Computed values

According to r²SCAN-D4//ωB97X-D3(BJ), the removal of one fluorine atom from an isolated MoOFCl molecule to leave MoOCl (remark: not checked against measurements) has a bond dissociation energy at 0 K of 5.68 eV.

At the ωB97M-V//ωB97X-D3(BJ) level, the gas-phase dissociation TeHEt → TeEt + H (remark: not checked against measurements) shows a bond dissociation energy at 0 K of 2.68 eV.

According to PBE0-D3(BJ)//ωB97X-D3(BJ), the gas-phase dissociation Ge(OH)(hfac) → Ge(hfac) + OH (hfac: hexafluoroacetylacetonato) (remark: not checked against measurements) has a bond dissociation energy at 0 K of 3.64 eV.

At the CCSD(T)//ωB97X-D3(BJ) level, the gas-phase dissociation BCl(OiPr) → BCl + OiPr (remark: not checked against measurements) shows a bond dissociation energy at 0 K of 4.13 eV.

According to ωB97M-V//ωB97X-D3(BJ), gas-phase Ta(NH2)3 fragmentation yielding Ta(NH2)2 and NH2 (remark: not checked against measurements) has a bond dissociation energy at 0 K of 4.27 eV.

According to PBE0-D3(BJ)//ωB97X-D3(BJ), the gas-phase dissociation GeCl3 → GeCl2 + Cl (remark: not checked against measurements) has a bond dissociation energy at 0 K of 2.03 eV.

According to CCSD(T)//ωB97X-D3(BJ), gas-phase RhO(OH)2 fragmentation yielding RhO(OH) and OH (remark: not checked against measurements; some of this molecule's thresholds have a large triples correction) has a bond dissociation energy at 0 K of 3.12 eV.

At the PBE0-D3(BJ)//ωB97X-D3(BJ) level, the removal of one fluorine atom from an isolated SiFBr2 molecule to leave SiBr2 (remark: not checked against measurements) shows a bond dissociation energy at 0 K of 4.63 eV.

At the B2GP-PLYP-D3(BJ)//ωB97X-D3(BJ) level, the gas-phase dissociation TaCl4(OH) → TaCl3(OH) + Cl (remark: not checked against measurements) shows a bond dissociation energy at 0 K of 3.91 eV.

According to B2GP-PLYP-D3(BJ)//ωB97X-D3(BJ), vapor-phase Ru(NH3) splitting into one ruthenium atom and NH3 (remark: not checked against measurements; a ground state's spin is unsure; an atom's spin-orbit lowering may be too small) has a bond dissociation energy at 0 K of 0.39 eV.

At the CCSD(T)//ωB97X-D3(BJ) level, the removal of one fluorine atom from an isolated CF3CH2CF3 molecule to leave CF3CH2CF2 (parent molecule: 1,1,1,3,3,3-hexafluoropropane) (remark: not checked against measurements) shows a bond dissociation energy at 0 K of 5.38 eV.

According to B2GP-PLYP-D3(BJ)//ωB97X-D3(BJ), gas-phase MoO(OH)2 fragmentation yielding MoO(OH) and OH (remark: not checked against measurements; a ground state's spin is unsure) has a bond dissociation energy at 0 K of 4.39 eV.

At the ωB97M-V//ωB97X-D3(BJ) level, the gas-phase dissociation Rh(acac)(chd) → Rh(chd) + acac (acac: acetylacetonato, chd: 1,3-cyclohexadiene) (remark: not checked against measurements) shows a bond dissociation energy at 0 K of 4.41 eV.

According to r²SCAN-D4//ωB97X-D3(BJ), the gas-phase dissociation PH2(NEtMe) → PH(NEtMe) + H (remark: not checked against measurements) has a bond dissociation energy at 0 K of 2.97 eV.

At the ωB97M-V//ωB97X-D3(BJ) level, the gas-phase dissociation [AlF3]2 → AlF3 + AlF3 (remark: not checked against measurements) shows a bond dissociation energy at 0 K of 2.09 eV.

According to PBE0-D3(BJ)//ωB97X-D3(BJ), the gas-phase dissociation MoCl3 → MoCl2 + Cl (remark: not checked against measurements) has a bond dissociation energy at 0 K of 3.95 eV.